Computed values

formula & system & functional & remark & stable charge with the Fermi level at the VBM of amorphous InGaZnO4 [e] & stable charge with the Fermi level at the CBM of amorphous InGaZnO4 [e] \\
\hline
V_O with added Se near the a-SiO₂/a-InGaZnO₄ interface (model 2) & within non-crystalline InGaZnO₄, 1.2 Å from interface no. 1 & DFT-r2SCAN & one site in one model; shallow levels aren't counted; its depth differs with its charge & 2 & 0.00 \\